Computed values

With HSEsol, we obtain for LaGaAl (space group P6_3/mmc) a density of states within about 0.4 eV of the Fermi energy of 0.459 states/eV per atom.
With DFT-r2SCAN, we obtain for the (010) facet of orthorhombic Cu2GeSe3 (space group Imm2) (5.8 Å film) an electron work function of 4.9 eV.
Calculations on the Ta_Ti defect in Ti4O5 (space group I4/m) (25% Ta) with DFT-r2SCAN yield a c-axis lattice parameter of 4.106 Å, a doped-site bond distance d_avg, averaged over the 6 nearest neighbours of 2.132 Å and a change in cell volume per atom of 4.179 %.
With vdW-DF3-opt2, we obtain for the (110) surface of VRh3Ga2 (space group P4/mmm) (8.0 Å film) an electron work function of 4.9 eV.